{"compound": "t-phase Hf0.5Zr0.5O2 (P42/nmc) with 6.25% Y (cation-site basis) and 1.56% compensating O vacancies (O-site basis)", "system": "clamped to the polar phase's (111) plane at -1% biaxial strain, in its own lowest orientation, one quasi-random Hf15Zr15Y2O63 cell", "method": "DFT-PBEsol", "remark": "not checked against measurements", "shortest edge length of the pseudo-cubic unit cell [angstrom]": 5.082, "intermediate axis length of the pseudocubic unit cell [angstrom]": 5.087, "longest cell edge in the pseudocubic setting [angstrom]": 5.151}